Simulation summary

r²SCAN run on (111) half-Heusler TiIrSb surface, Ti termination above Ir, from the bulk band edges finished: electron affinity = 2.91 eV
HSE run on (110) C10H10N8Ni surface in P-1, triclinic, H termination above half a plane of C6H4N6, C, HN, C, H, Ni, H, N, CHN, H, CH, C3HN2, C3HN2, CH, H, CHN, N, H, Ni, H, C, HN, C, H, C6H4N6, H, C and N, from the bulk band edges finished: electron affinity = 2.79 eV
r²SCAN run on (10-10) RbCd(CO3)F surface in P-6m2, hexagonal, CdF termination above O, from the bulk band edges finished: electron affinity = 4.11 eV
HSE run on (100) double perovskite Ba2CaTeO6 surface, O termination above 2 Ba, from the bulk band edges finished: electron affinity = 0.18 eV